Simulation summary

## mullite-type Mn2BiO5, temperature: 300
Boltzmann equation in r2SCAN+U results
remark: without scattering by spins
average lattice thermal conductivity at 300 K (r2SCAN+U): 5.25 W m⁻¹ K⁻¹
lowest directional κL at 300 K (r2SCAN+U, phonon BTE): 4.43 W m⁻¹ K⁻¹
lattice thermal conductivity anisotropy κ_max/κ_min at 300 K (r2SCAN+U, BTE): 1.31

## LiBO2 (space group R-3m), gap: HSE06, wavelength: 589, thickness: 500
r2SCAN with independent particles and HSE06's gap, where absorption reaches 1 per μm results
remark: by direct transitions alone, 1.04 eV above the indirect gap
threshold energy hν for an absorption coefficient of 1 per micron: 7.16 eV